{"formula": "amorphous InGaZnO4 with 6.9 OH per nm²", "case": "reaction O-SnBr3* + H2O → O-SnBr2(OH)* + HBr (co-reactant's ligand exchange; following O-H* + SnBr4 → O-SnBr3* + HBr; the grafted Sn is bonded to two O of the surface), 1.16 nm² cell", "xc": "transition-state theory on rev-vdW-DF2//r2SCAN+rVV10", "remark": "r2SCAN+rVV10 missed its lab check on barriers; a lower path may exist; one patch of a glass that a learned potential made; the barrier may be largely the molecule's release from another site; the products lie above the transition state; the saddle may be that of another motion", "common logarithm of the rate constant in s⁻¹ for the adsorbed reactant to cross the barrier at 300 °C": 0.6, "common logarithm of the rate constant in s⁻¹ for the adsorbed reactant to cross the barrier at 400 °C": 2.7}
{"formula": "the reaction Ru(EtCp)(dmpd)* → Ru(CH3C(CH2)CHC(CH2)CH2)(EtCp)* + H* on Ru(10-15)", "case": "dmpd: 2,4-dimethylpentadienyl", "xc": "harmonic transition-state theory on RPBE//rev-vdW-DF2", "remark": "the barrier may be far too high, as the path may not begin at the reactant's lowest pose", "200 °C forward rate constant, log10(k/s⁻¹)": 1.6, "300 °C forward rate constant, log10(k/s⁻¹)": 3.6, "400 °C forward rate constant, log10(k/s⁻¹)": 5.0, "log10 of the reverse rate constant in s⁻¹ at 300 °C, per site at unit coverages": -2.4, "log10 of the reactive sticking probability at 300 °C": -0.6}
{"formula": "a-SiO2 slab with 4.1 surface OH per nm²", "case": "reaction [C2H3O2]* + TiCl4 → Cl* + [C2H3O2]TiCl3 at a full inhibitor layer of acetic acid (bound by AcOH + OH* → C2H3O2* + H2O; 3.4 per nm²), 1.45 nm² supercell", "xc": "optB88-vdW//r2SCAN+rVV10", "remark": "not checked against measurements; one patch of a glass that a learned potential made; the separated products may be too high; the slab has a lower form", "reaction energy between isolated reactants and isolated products [eV]": 0.34}
{"formula": "a-HfO2 slab with 6.7 surface OH per nm²", "case": "reaction Hf(NMe2)4 → HfC8H24N4(H)* (in which the surface's O-H bond parts, with what it took from the surface in brackets; Hf(NMe2)4 = tetrakis(dimethylamido)hafnium) at a full inhibitor layer of pivalic acid (bound by tBuCOOH + OH* → C5H9O2* + H2O; 3.3 per nm²), 1.19 nm² supercell", "xc": "r2SCAN+rVV10", "remark": "not checked against measurements; an unconfirmed saddle; one patch of a glass that a learned potential made", "ΔE‡ relative to the separated reactants [eV]": 1.03, "E_a from the adsorbed state [eV]": 1.67, "shift of the transition-state energy by the inhibitor, inhibited less uninhibited surface, each at its best site [eV]": 3.48}
{"formula": "elemental silicon", "sg": "#227", "case": "Pd interstitial at the (111) coherent twin boundary, net charge 0, measured from its minimum-energy position in the bulk", "xc": "PBEsol on rescaled r2SCAN geometries (VASP)", "remark": "not checked against measurements", "E_site at d = 1.1 Å from the fault center (next to 6 Si) [eV]": 0.009}
{"formula": "monoclinic (P21/c) Hf0.5Zr0.5O2 with Sn on 6.25% of the cation sites", "case": "stress-free, one quasi-random Hf15Zr15Sn2O64 cell", "xc": "r2SCAN", "remark": "not checked against measurements", "shortest edge length of the pseudo-cubic unit cell [Å]": 5.133, "second-longest pseudocubic lattice parameter [Å]": 5.192, "longest pseudocubic lattice constant [Å]": 5.323}